DFT results

vacancy-compensated Sc-doped Hf0.5Zr0.5O2 (monoclinic, P21/c) with 12.5% Sc on cation sites and 3.12% vacancies on O sites, film constrained in plane to the (001) net of the polar phase, biaxially strained by +2%, own lowest-energy orientation, alloy modeled by one Hf14Zr14Sc4O62 SQS; r2SCAN+rVV10; mean Born effective charge of Sc: 3.89 e; mean Born effective charge of Hf: 5.12 e; mean Born effective charge of Zr: 5.18 e; mean Born effective charge of O: -2.58 e